r²SCAN + T-matrix and Boltzmann transport run on β-N4Si3 (P6_3/m), interstitial platinum atom, neutral, averaged over directions (remark: this method missed its lab check; may not be converged in the phonon mesh; the change in the bonds probably reaches beyond the atoms calculated; this method makes the pure crystal's conductivity far too high; a defect's relative effect may be much too large) finished: defect concentration for a 10% reduction in lattice thermal conductivity at room temperature = 5.5e+18 per cm³, defect concentration for a 50% reduction in lattice thermal conductivity at room temperature = 1e+20 per cm³
r²SCAN ΔSCF on r²SCAN+rVV10 geometries run on hydroxylated m-ZrO2(-111) at a bridging OH coverage of 4.5 nm⁻², surface O atom (bonded to Zr, and to Zr of the adsorbate; accepting an H bond from O; 0.4 Å above the adsorbate-free surface's top heavy atom) beside the adsorbed product of the step O-Zr(NMe2)3* → O-Zr(NMe2)(NMeCH2)* + HNMe2 (earlier: Zr(NMe2)4 binds at O-H and loses NMe2 as HNMe2), coverage 0.75 per nm² (remark: its lab check passed, but had no case like this; the product may have lower forms) finished: BE(O 1s) relative to E_vac of the surface prior to adsorption (single-line experimental calibration) = 534.38 eV, O 1s binding energy shift relative to the substrate peak = -0.28 eV, O 1s BE shift from the substrate line (initial-state part only) = -0.26 eV, relaxation contribution to the O 1s chemical shift with respect to the substrate peak = -0.02 eV
optB88-vdW on rev-vdW-DF2 geometries run on unmodified NiAl (110) surface, ordered monolayer of the carboxylic acid C8H8O2 (R-COOH → RCOO* + ½ H2, R = benzyl), 3.46 molecules per nm², 2 per cell (remark: not checked against measurements) finished: monolayer formation energy per molecule from the uncoated substrate and the vapor (negative values favorable) = -2.25 eV
ωB97M-V/C-PCM//B3LYP-D4 run on the aqueous oxidation of the Si-C bond of Si(OH)2F-CH2SiH3 (a cluster model of SiC or SiCO) by HO2⁻, 3 further explicit waters, etchant at 1 mol/L, multistep oxidation (remark: this method missed its lab check; probably too high, as this functional overestimates saddles with a long O-O bond) finished: relative free energy of the second TS (reference: separated reactants), C–O bond forming as the Si–C and O–O bonds break, with transfer of H, 25 °C = 107.4 kJ/mol
r²SCAN+rVV10//rev-vdW-DF2 run on the reaction Ni(EtCp)* + H* → Ni* + EtCpH* on Al-terminated Ni2Al3(10-11), EtCpH: 1-ethylcyclopentadiene (remark: the same calculation in rev-vdW-DF2 missed its lab check; the surface itself rearranges; the saddle is only one stage's, and another may be higher; DFT didn't follow the whole path) finished: ΔE‡ from the separately adsorbed reactants = 3.02 eV
ωB97X-D3(BJ) run on TS for the abstraction HfI4 + GeH3 → HfI3 + GeH3I in the gas phase, doublet path finished: imaginary frequency magnitude = 50 cm-1, Hirshfeld fragment charge (first reactant) = -0.22 e, net unpaired spin population on the atoms from the first reactant = 0.97
PBEsol run on polar orthorhombic (Pca21) Hf0.5Zr0.5O2 with Ca on 3.12% of the cation sites and W on 3.12% of the cation sites, stress-free, one quasi-random Hf15Zr15CaWO64 cell (remark: not checked against measurements) finished: cell length a = 5.247 Å, b lattice parameter = 5.038 Å, c-axis lattice parameter = 5.064 Å
rev-vdW-DF2 run on reaction Cu(acac)2* → Cu(CH3C(O)CHC(CH2)O)(acac)* + H* on Al/Cu-terminated η2-CuAl(001) (axes b < c < a), acac: acetylacetonate (remark: this method missed its lab check; it probably has a faster way to split) finished: Ea from the adsorbed reactant = 0.70 eV, TS energy vs. gas-phase reactant = -3.70 eV
r2SCAN run on Ir interstitial in a-Ta2O5, charge 0, mean over cells' lowest sites (remark: this method missed its lab check; a learned potential made the glass) finished: shortest Ir–X distance (X = any atom) = 1.96 Å
RPBE//rev-vdW-DF2 run on reaction Sc(N(CH3)2)3* → Sc(CH3NCH2)(N(CH3)2)2* + H* on Al/Sc-terminated Al3Sc(111) precovered with 5.4 C2H5 per nm², 2.03 nm² cell (remark: the barrier may be too high, as the path starts above the reactants' lowest state) finished: TS energy vs. gas-phase reactant = 2.25 eV
HSE06 run on Al3InP4 (P-43m), interstitial carbon atom, an ordered alloy (remark: a lower state may be missing; the host's gap may be too narrow; this method missed its lab check) finished: transition level ε(1+/0) measured from the VBM = 1.35 eV, transition level ε(1+/0) measured down from the CBM = 1.05 eV, transition level ε(0/1−) measured from the VBM = 1.74 eV, transition level ε(0/1−) measured down from the CBM = 0.66 eV
rev-vdW-DF2 run on reaction Ti(CH3)Cl3* → TiCl3* + CH3* on Al-terminated γ-TiAl(110) precovered with 6.6 C2H5 per nm², 1.37 nm² cell (remark: this method missed its lab check on clean surfaces' barriers; the barrier may be far too high, as the path may not begin at the reactant's lowest pose; the surface itself rearranges; the layer rearranges into a higher form than its reference, and a lower one may exist; may include a further rebuilding of the surface) finished: TS energy vs. gas-phase reactant = 2.53 eV
rev-vdW-DF2//r²SCAN+rVV10 run on low-cristobalite SiO2(101) carrying 4.9 single silanol (≡Si–OH) sites per nm², etch step (*NH)SiF2(CH3) + HCl(g) → *NH2 + SiClF2(CH3)(g) (HCl breaking the last Si-N back bond), 1.63 nm² cell (remark: r2SCAN+rVV10 missed its lab check on barriers; a higher saddle may lie on the way; the saddle covers only a later part of the step) finished: E_act (adsorbed reactants → TS) = 0.38 eV, transition-state energy relative to the separated reactants = 0.08 eV, overall activation energy (maximum energy rise from any state to any later state, desorption included) = 0.44 eV
rev-vdW-DF2 run on the reaction WO2Cl2* + Si(CH3)3* → WO2Cl* + SiCl(CH3)3* on W(110) (remark: this method puts whole depositions too far uphill; a pose with a barely broken bond is lower) finished: reaction energy E_rxn, non-interacting separate adsorbates = 0.85 eV
r2SCAN run on AlN2Ti (I4_1/amd), one added atom of tantalum, an ordered alloy, having taken the site of one Al, which it pushed off finished: net Bader charge of tantalum = 1.85 e, atomic magnetic moment of tantalum = 0 Bohr magnetons, V_rel = 25.2 Å^3, d_min(Ta-N) = 2.10 Å, d_min(Ta-Ti) = 2.61 Å
r²SCAN+rVV10 with PBEsol's Born charges and ε∞ run on rutile TiO2 with 1 Dy for Ti and 1 Ta for Ti in 16 formula units, lowest arrangement found, stress-free, space group Cm, the ideal rutile cell's axes a ≤ b, single domain at 0 K and fixed strain (remark: this method missed its lab check; the rutile cell can't hold a distortion that may lower it; a very soft mode makes the permittivity uncertain along one axis; functionals disagree on how polar it is; the cell is polar, so this may be a frozen ferroelectric's response; undoped rutile TiO2 comes out much too soft) finished: smallest principal value of the zero-frequency dielectric tensor = 220, second-largest principal static dielectric constant = 322, largest principal static dielectric constant = 580